rev-vdW-DF2 on r²SCAN+rVV10 geometries predicts that one W atom on free-standing graphene with a divacancy whose 4 rim atoms are replaced by N and O in turn (remark: not checked against measurements; assumes that the spin changes freely; leaving the opening costs more; a lower state that displaces an atom of the sheet isn't counted) has an out-of-plane migration barrier through the layer, starting at the deepest site of 2.57 eV.